Simulation summary

| Compound | Case | Theory | Remark | Stable charge state at the VBM of amorphous InGaZnO4 [e] | Defect charge state with the Fermi level at the conduction band edge of amorphous InGaZnO4 [e] |
|---|---|---|---|---|---|
| O vacancy near the amorphous SiO2/amorphous InGaZnO4 interface | 5.6 Å into the amorphous SiO2 from interface 2, at a site bonded to 2 Si | r²SCAN | one site in one model; shallow levels aren't counted | 2 | 0.00 |
| N_O-F complex near the a-Al2O3/a-InGaZnO4 interface | 6.5 Å into the amorphous InGaZnO4 from interface 1 | TASK | one site in one model; shallow levels aren't counted; includes a wider rearrangement of the stack; its depth differs with its charge | 4 | -2 |